Calculated properties

rev-vdW-DF2 predicts that an ordered monolayer of the phosphonic acid C11H23O3P (R-PO(OH)2 → RPO3H* + ½ H2, R = undec-10-enyl) on bare Ag(111) surface (3.47 molecules/nm², 1 per cell) (remark: this kind of calculation missed its lab check; such tilts were far too large) has a chain tilt with respect to the substrate normal of 53 °.
HISS gives the point defect P(O) in β-gallium sesquioxide (C2/m, monoclinic) (at the O site with 3 Ga neighbors (average distance 1.91 Å), spin moment 1 μB in the +2 charge state and 0 μB in the +1 charge state, with the +1 charge state in a metastable structure) (remark: one charge is never the lowest (negative U); such values missed their lab check) an emission linewidth at 0 K for electron capture by the +2 charge state of 0.53 eV.
RPBE on r2SCAN+rVV10 geometries predicts that a shorted W(110)/w-Al₀.₆₇Sc₀.₃₃N(0001)/Al(111) stack, listed bottom/film/top (8 cation planes thick, ordered alloy with zigzag chains of the rarer cation, bcc W and fcc Al strained to fit the film, abrupt single-domain model, polarized toward the top interface) (remark: not checked against measurements) has an out-of-plane electric field Ez inside the film (negative if antiparallel to P) of 1.2 MV/cm.
HSE predicts that Pd on C's site in C (Fd-3m) (charge +1, spin 1/2, about C3v symmetry, nucleus: C with 4 C at 1.49 to 1.56 Å and 1 Pd at 2.51 Å, 1.49 Å from the atom with the most spin, mean of 3 alike) has a principal ¹³C hyperfine coupling constant of smallest magnitude of -18.5 MHz, an intermediate-magnitude principal value of the ¹³C hyperfine tensor of -20.8 MHz, a ¹³C hyperfine principal value Azz (largest in magnitude) of -22.3 MHz and a core-polarization contribution to the ¹³C isotropic hyperfine coupling constant of 2.18 MHz.
PBEsol ΔSCF on r2SCAN+rVV10 geometries predicts that an Al atom (in C4H10AlO; bonded to O and C, and to 2 O of the surface) of the adsorbed product of the step O-H* + AlMe2(OiPr) → O-AlMe(OiPr)* + CH4 on hydroxyl-terminated hexagonal La₂O₃(0001) with a surface OH density of 10.0 nm⁻² (adsorbed at an areal density of 0.83/nm²) (remark: its lab check passed, but had no case like this; one of several forms of this termination; the surface is metastable, as it has a lower form; its calibration, in a metal, may not carry over; the product may have lower forms; a little less sure, as it converged slowly) has an Al 2p3/2 binding energy (referenced to the vacuum level of the adsorbate-free surface, calibrated to one measured line) of 76.67 eV.
r²SCAN predicts that GaAlAs2 (P-4m2) with Te on 6.25% of the As sites (1.4×10²¹ cm⁻³) (ordered alloy, periodic array of neutral dopants, at the undoped r2SCAN lattice, no spin-orbit coupling) (remark: not checked against measurements) has a band velocity renormalization v/v_undoped at the Fermi surface (corrected for Brillouin-zone folding) of 0.99, an unfolded-band spectral weight at kF of 98 %, a Te character of the band at the Fermi surface of 4.1 % and a projected weight of the undoped band on the atom to be replaced, at the Fermi surface of 2.5 %.
PBEsol ΔSCF on r2SCAN+rVV10 geometries gives a surface Hf atom (bonded to 6 O, and to Br of the adsorbate; 1.9 Å below the adsorbate-free surface's top heavy atom) beside reacted HBr (split into Br (on Hf) and H (on O)) on hydroxylated m-HfO₂(-111) termination (per nm²: 2.3 terminal OH, 2.3 μ-OH, 2.3 H₂O) (adsorbed at an areal density of 0.76/nm²) (remark: its lab check passed, but had no case like this; its calibration, in a metal, may not carry over; other products may be lower; less sure for a transition metal in a compound) a Hf 4f7/2 binding energy (referenced to the vacuum level of the adsorbate-free surface, calibrated to one measured line) of 20.66 eV.
r²SCAN predicts that W diffusion along the Σ5(210)[001] symmetric tilt GB in bcc Mo (remark: this method missed its lab check; may depend on the cell's width) has a relative stability of the W_Mo–V_Mo pair (energy above the most stable W state there) of 0.66 eV.
r²SCAN predicts that an O atom (bonded to 2 In and 2 Zn; 3.89 Å from the defect) at interstitial H (charge -1; as a hydroxyl; nearest metals Zn at 2.6 Å, Zn at 2.6 Å, In at 2.7 Å, In at 2.7 Å and Zn at 3.0 Å) in amorphous In-Zn oxide (In:Zn = 1:1) (remark: such values missed their lab check; a learned potential made the glass; it may ionize in a larger cell; metals trap two of the electrons, and in HSE06 such forms are almost never as stable as charge +1; includes a lasting rearrangement of the glass; the sign means little, as η is near 1) has a ¹⁷O quadrupolar coupling constant C_Q of 2.44 MHz and a quadrupole asymmetry parameter η of 0.97.
rev-vdW-DF2 predicts that the reaction CHOH* → COH* + H* on Al-terminated D023-ZrAl3(110) (remark: this method missed its lab check) has an activation barrier relative to the adsorbed reactant of 1.06 eV.
HSE06 on r2SCAN geometries predicts that an In atom (bonded to 6 O at 2.11 to 2.24 Å) in amorphous In-Ga-Zn oxide (In:Ga:Zn = 2:3:1) (defect-free, quenched sample 6) (remark: such values missed their lab check, which had only other elements; a learned potential made the glass) has a ¹¹⁵In C_Q of -119 MHz.
r2SCAN+rVV10 predicts that the ligand transfer F* + Hhfac → hfac* + HF, which hands hfac to a top Ga atom (originally bonded to 3 N and 3 F) on (0001) surface of GaN with an F : top-Ga ratio of 3 : 4 (1.40 nm² surface cell) (remark: the polar slab has an unscreened field) has a ΔZPE‡ (separated reactants → TS) of -0.05 eV.
DD-PBE0 on HSE06 geometries predicts that a Sc(Si)-Cl(C) pair in 4H-carborundum (4H polytype, charge -1, spin 1/2, on the hexagonal site of C and the quasi-cubic site of Si, about C1 symmetry, nucleus: Si with 3 C at 1.83 to 1.84 Å, 1 Cl at 2.38 Å and 3 Si at 2.63 to 2.64 Å, with the most spin) (remark: the isotropic part lacks core polarization) has an isotropic hyperfine constant a(²⁹Si) of -90.5 MHz and a ²⁹Si anisotropic HFCC A_aniso (A∥ = A_iso + 2A_aniso) of -42.3 MHz.
LC-ωPBE-D3(BJ)/SMD//B3LYP-D4 gives the aqueous reaction H14N6Si4 (SMILES N[Si]1(N)N[SiH2]N[SiH2]N[SiH2]N1) + H2O → Si(OH)(NH2)2(NHSiH2NHSiH2NHSiH2NH2) (pure water as a continuum only, non-dissociated solutes at 1 mol/L) (remark: checked against only a few measurements) a change in Gibbs energy on reaction at 25 °C of -16.0 kJ/mol.
harmonic transition-state theory on RPBE//rev-vdW-DF2 predicts that the reaction Co(iPr-dad)2* → Co(CH3CH(CH3)NCHCNCH(CH3)CH3)(iPr-dad)* + H* on Si-terminated CoSi2(111) precovered with 5.4 Cl per nm² (1.49 nm² cell, iPr-dad: 1,4-diisopropyl-1,4-diazabutadiene) (remark: the barrier may be too high, as the path starts above the reactants' lowest state; any barrier to entering the layer is left out; may be too fast, as any rise to the separated fragments isn't counted) has a log10(sr) at 300 °C, with sr the reactive sticking coefficient without blocking by the layer of -18.2.
PBEsol on HSE06 geometries gives interstitial H (charge -1; 4.0 Å into the amorphous ZrO2 from the interface; nearest its centre are H at 0.0 Å, Zr at 2.1 Å and Zr at 2.2 Å) in a stack of a-ZrO₂-coated a-Al₂O₃ (remark: atoms' shifts narrowly missed their lab check; one small model of the interface; includes a wider rearrangement of the stack) a Zr 3d ΔBE due to the defect (initial state, single atom, r = 3.3 Å from the defect centre) of -0.23 eV, a Zr 3d ΔBE due to the defect (initial state, single atom, r = 3.4 Å from the defect centre) of -0.05 eV and a Zr 3d ΔBE due to the defect (initial state, single atom, r = 3.5 Å from the defect centre) of -0.22 eV.
r2SCAN+rVV10 gives the band of the Si-O stretch of OH bonded to Hf and Si (mixed with the torsion of OH bonded to Si; 2 modes per cell) at the reacting site before the step Hf-O-H* + SiH(NMe2)3 → Hf-O-SiH(NMe2)2* + HNMe2 (earlier: HfCl4 binds at O-H and loses Cl as HCl, then H2O replaces the grafted group's Cl with OH, releasing HCl (three times)) on alpha-cristobalite SiO₂ (101) surface carrying 4.9 × 10¹⁴ single silanols/cm² (cell area 1.6 nm²) (remark: such values missed their lab check in r2SCAN+rVV10) an ω_harm (intensity-weighted mean) of 843 1/cm and a harmonic wavenumber after deuteration (H → D) of 731 1/cm.
PBE0-D4//rev-vdW-DF2 gives Er(iPr-guan)3 (solid) (molecular crystal, SG P-1, 2 f.u./primitive cell) (remark: the same calculation in rev-vdW-DF2 missed its lab check on differences between like compounds) an enthalpy of sublimation at 298 K of 115.5 kJ/mol.
GGA-PBEsol predicts that Ba:Hf₀.₅Zr₀.₅O₂ in the antipolar Pbca phase, 6.25 cation% Ba, with compensating V_O on 3.12% of O sites (polar-phase (001) in-plane lattice, ε∥ = 0%, this phase in its lowest-energy epitaxial orientation, single quasirandom Hf₁₅Zr₁₅Ba₂O₆₂ supercell) (remark: not checked against measurements) has an energy difference from the polar Pca2_1 film, E − E_film(Pca2_1) of -21.5 meV per formula unit.
LDA on rescaled PBEsol geometries gives the ledge along [010] on the (100)-oriented surface of Ni (nickel) (Fm-3m, cubic) (non-reconstructed (701) vicinal slab, 1 ML step height, 12.1 Å terrace width) (remark: such dipoles came out smaller than the few measured ones) a step dipole per period along the edge (positive values lower the work function) of 0.186 D.
r²SCAN predicts that Be_B at the perfect screw dislocation in BN (boron nitride) (F-43m, cubic) (Burgers vector 1/2⟨110⟩, line along ⟨110⟩, lowest-energy core found, one defect per 10.2 Å of dislocation line) (remark: not checked against measurements) has a charge transition level ε(0/-1) in the bulk, relative to the VBM of 0.18 eV.
r2SCAN + T-matrix and Boltzmann transport predicts that Hf on Mg's site in MgO (Fm-3m) (charge +1, 1 unpaired electron, no free-carrier scattering, 1e20 defects/cm³, 300 K, relaxation-time approximation) (remark: this method missed its lab check on dopants that give free carriers; the defect's scattering is probably a little low; leaves out scattering by the defect's spin or reorientation) has a frequency up to which the spectral thermal conductivity integrates to 50% of κ_lat of 7.0 THz and a MFP below which phonons contribute 50% of the lattice thermal conductivity of 16 nm.
binary-encounter-Bethe (BEB) theory on G0W0 levels//ωB97X-D3(BJ) gives gaseous V(SH) (name: (sulfanyl)vanadium) (remark: not checked against measurements) a σ_ion (total, electron impact, 50 eV) of 9.80 Å², a σ_ion (total, electron impact, 70 eV) of 9.89 Å², a σ_ion (total, electron impact, 100 eV) of 9.37 Å², a σ_ion (total, electron impact, 200 eV) of 7.29 Å², a σ_ion (total, electron impact, 500 eV) of 4.28 Å² and a σ_ion (total, electron impact, 1000 eV) of 2.59 Å².
r2SCAN-D4/SMD//B3LYP-D4 gives water-mediated cleavage of the Si-O bond of Si(CH₂OH)(OH)₂-OSiH₃ in the aqueous phase (cluster stand-in for a low-k film or silane monolayer) (+3 explicit H2O, pure H2O, associative) (remark: this method missed its lab check) a largest free energy barrier at 25 °C measured from the reactants or any preceding minimum of 64.7 kJ/mol and a log10 of the pseudo-first-order Eyring rate constant per bond in s⁻¹ at 25 °C in pure water of 1.5.